| Crystal | Symmetry | Theory | Result | expt. |
|---|---|---|---|---|
| NaB6 | Pm-3m | PBEsol, fully quasi-harmonic | full-QHA αV/3 at 300 K (PBEsol) 5.1 10⁻⁶/K | - |
| MnP-type WP | Pnma | PBEsol, fully quasi-harmonic | full-QHA αV/3 at 300 K (PBEsol) 6.6 10⁻⁶/K | - |
| Ho2SbTe | P-6m2 | GGA-PBEsol | full-QHA αV/3 at 300 K (PBEsol) 10.2 10⁻⁶/K | - |
| LaYB4C4 | P4/m | GGA-PBEsol | full-QHA αV/3 at 300 K (PBEsol) 6.0 10⁻⁶/K; fraction of the positive thermal expansion canceled by negative-Grüneisen modes at 300 K (PBEsol) 0.0 % | - |
| Bi3Zr5As | P6_3/mcm | GGA-PBEsol | full-QHA αV/3 at 300 K (PBEsol) 12.8 10⁻⁶/K; fraction of the positive thermal expansion canceled by negative-Grüneisen modes at 300 K (PBEsol) 0.0 % | - |
| Ag3Sr7 | P6_3mc | GGA-PBEsol | full-QHA αV/3 at 300 K (PBEsol) 21.5 10⁻⁶/K; fraction of the positive thermal expansion canceled by negative-Grüneisen modes at 300 K (PBEsol) 0.0 %; isentropic temperature-pressure coefficient (PBEsol, 300 K) 16.3 K/GPa | - |
| Be2C | Fm-3m | GGA-PBEsol | full-QHA αV/3 at 300 K (PBEsol) 7.2 10⁻⁶/K; fraction of the positive thermal expansion canceled by negative-Grüneisen modes at 300 K (PBEsol) 0.0 % | linear thermal expansion coefficient 10.5 10⁻⁶/K (293 to 973 K, mean) |
| Zr2MnLi4Br12 | Cmmm | GGA-PBEsol | full-QHA αV/3 at 300 K (PBEsol) 51.4 10⁻⁶/K; fraction of the positive thermal expansion canceled by negative-Grüneisen modes at 300 K (PBEsol) 0.0 %; isentropic temperature-pressure coefficient (PBEsol, 300 K) 20.7 K/GPa | - |
| Rh4CeB4 | P4_2/nmc | GGA-PBEsol | full-QHA αV/3 at 300 K (PBEsol) 7.9 10⁻⁶/K; degree of cancellation of the positive part of the thermal expansion by negative-γ phonon modes at 300 K with the PBEsol functional 0.0 % | - |
| C14 Ir2Mg | - | GGA-PBEsol | full-QHA αV/3 at 300 K (PBEsol) 7.4 10⁻⁶/K; fraction of the positive thermal expansion canceled by negative-Grüneisen modes at 300 K (PBEsol) 5 % | - |
| Sn4Ir | P3_121 | GGA-PBEsol | full-QHA αV/3 at 300 K (PBEsol) 11.6 10⁻⁶/K; fraction of the positive thermal expansion canceled by negative-Grüneisen modes at 300 K (PBEsol) 0.0 % | - |
| Ac4Pb3 | I-43d | GGA-PBEsol | full-QHA αV/3 at 300 K (PBEsol) 12.6 10⁻⁶/K; fraction of the positive thermal expansion canceled by negative-Grüneisen modes at 300 K (PBEsol) 0.0 % | - |
| Sc3P2 | Pnma | GGA-PBEsol | full-QHA αV/3 at 300 K (PBEsol) 10.1 10⁻⁶/K; fraction of the positive thermal expansion canceled by negative-Grüneisen modes at 300 K (PBEsol) 0.0 % | - |
| Al2Cu2Si3P7 | C2 | GGA-PBEsol | full-QHA αV/3 at 300 K (PBEsol) 4.0 10⁻⁶/K; fraction of the positive thermal expansion canceled by negative-Grüneisen modes at 300 K (PBEsol) 28 % | - |
| GdCo12B6 | R-3m | GGA-PBEsol | full-QHA αV/3 at 300 K (PBEsol) 7.3 10⁻⁶/K; degree of cancellation of the positive part of the thermal expansion by negative-γ phonon modes at 300 K with the PBEsol functional 0.0 % | - |
| BaHfN2 | P4/nmm | GGA-PBEsol | full-QHA αV/3 at 300 K (PBEsol) 8.1 10⁻⁶/K; fraction of the positive thermal expansion canceled by negative-Grüneisen modes at 300 K (PBEsol) 0.0 %; PBEsol magnitude of the mean linear thermal expansivity at T = 300 K 7.7 10⁻⁶/K | - |
| YRhP | P63/mmc | GGA-PBEsol | full-QHA αV/3 at 300 K (PBEsol) 8.3 10⁻⁶/K; degree of cancellation of the positive part of the thermal expansion by negative-γ phonon modes at 300 K with the PBEsol functional 5 % | - |
| LaBC5 | Amm2 | PBEsol, fully quasi-harmonic | full-QHA αV/3 at 300 K (PBEsol) 5.4 10⁻⁶/K | - |
| Pb2InDy | P4/mmm | GGA-PBEsol | full-QHA αV/3 at 300 K (PBEsol) 20.8 10⁻⁶/K; fraction of the positive thermal expansion canceled by negative-Grüneisen modes at 300 K (PBEsol) 0.0 %; mean linear CTE mismatch vs 21 × 10⁻⁶/K at 300 K (PBEsol) 2.6 10⁻⁶/K | - |
| Rh2LiP | Fm-3m | GGA-PBEsol | full-QHA αV/3 at 300 K (PBEsol) 13.0 10⁻⁶/K; fraction of the positive thermal expansion canceled by negative-Grüneisen modes at 300 K (PBEsol) 0.0 % | - |
| marcasite-type RuP2 | Pnnm | PBEsol, fully quasi-harmonic | full-QHA αV/3 at 300 K (PBEsol) 4.9 10⁻⁶/K | - |
| ZrAs | Fm-3m | PBEsol, fully quasi-harmonic | full-QHA αV/3 at 300 K (PBEsol) 10.9 10⁻⁶/K | - |
| Zr2HfNaN4 | Cmmm | GGA-PBEsol | full-QHA αV/3 at 300 K (PBEsol) 8.9 10⁻⁶/K; fraction of the positive thermal expansion canceled by negative-Grüneisen modes at 300 K (PBEsol) 0.0 % | - |
| Li4MgP2 | R3m | GGA-PBEsol | full-QHA αV/3 at 300 K (PBEsol) 27.3 10⁻⁶/K; fraction of the positive thermal expansion canceled by negative-Grüneisen modes at 300 K (PBEsol) 0.0 %; 0 K bulk modulus × (average linear CTE at 300 K)² from PBEsol 27.6 J/(m³ K²) | - |